Calculated properties

Within PBE+D3(BJ), a free-standing 2D crystal of Ge₂CO₂ (space group I-4m2, no. 119) (1-layer slab) is found to have an electron affinity (EA) of 5.84 eV.
Within PBEsol, the (010) surface of Ba2LaNbO6 (space group C2/m) (12.1 Å film) is found to have an electron affinity (EA) of 2.39 eV.
the TiLa₂MgO₆(010) surface (space group P2₁/c, no. 14) (d_slab = 11.1 Å) was studied in LDA, where its electron affinity (EA) equals 3.17 eV.
A free-standing 2D crystal of 1T-PtSe₂ (space group P-3m1, no. 164) (thickness of 3 layers) was studied in r2SCAN, where its electron affinity (EA) equals 4.90 eV.
The (001) surface of rock-salt ScN (space group Fm-3m) (4.5 Å film) was studied in optB88-vdW, where its electron affinity (EA) equals 2.78 eV.
Within r2SCAN, the Sb₄SeTe₅(010) surface (space group Cm, no. 8) (d_slab = 8.5 Å) is found to have an electron affinity (EA) of 4.07 eV.
Within PBEsol, the AlCoO₃(11-20) surface (space group R-3, no. 148) (d_slab = 9.6 Å) is found to have an electron affinity (EA) of 5.70 eV.
Within PBE, a neutral nitrogen monovacancy in a sheet of BN (supercell of 32 atoms at an in-plane biaxial strain of +1.6%) is found to have an electron affinity (EA) of 2.61 eV.